First-principles data

crystal; case; functional; remark; E_slab+ads − E_slab − E_ads,free [eV]
SiCl2/β-Si3N4(0001) with 6.0 NH2 and 6.0 NH per nm²; coverage 0.67 × 10¹⁴ cm⁻², molecular state; ωB97M-V//r2SCAN+rVV10; "not checked against measurements; at best metastable, as a reacted form is lower in r2SCAN+rVV10"; -1.59